Simulation summary

Al5Sr2 (space group Cmcm) (spin polarisation off) was studied in r²SCAN, where its density equals 2.87 g/cm³, its cohesive energy equals 3.34 eV/atom and its states at Fermi level equals 0.441 per eV per atom.
Within r²SCAN+U, IrTiInO5 (space group Cc) is found to have a density of 7.85 g/cm³ and an energy above competing phases of 126 meV/atom.
VO (space group Pmmn) was studied in r²SCAN+rVV10, where its density equals 5.78 g/cm³ and its cohesive energy equals 6.17 eV/atom. Experimentally, VO (Fm-3m) has a density of 5.758 g/cm³. Experimentally, VO (cubic, Fm-3m) has a cohesive energy of 6.1555 eV per atom (0 K).
Within r²SCAN, Au2Ta (space group I4/mmm) is found to have a density of 18.11 g/cm³, an energy above competing phases of 1 meV/atom, a cohesive energy of 5.03 eV/atom and a states at Fermi level of 0.37 per eV per atom.
AlFe2Y2 (space group Immm) was studied in r²SCAN, where its density equals 5.24 g/cm³, its energy above competing phases equals 109 meV/atom, its cohesive energy equals 4.33 eV/atom and its states at Fermi level equals 0.68 per eV per atom.
Y2VTe5 (space group C2/m) was studied in r²SCAN+rVV10, where its density equals 5.69 g/cm³, its energy above competing phases equals 81 meV/atom and its cohesive energy equals 4.44 eV/atom.
Within r²SCAN+rVV10, Fe3As2 (space group P-6m2) is found to have a density of 7.50 g/cm³, a cohesive energy of 4.19 eV/atom and a states at Fermi level of 0.494 per eV per atom.
Within r²SCAN, Heusler SnTiPd2 is found to have a density of 9.53 g/cm³, an energy above competing phases of 25 meV/atom, a cohesive energy of 4.64 eV/atom and a states at Fermi level of 0.57 per eV per atom.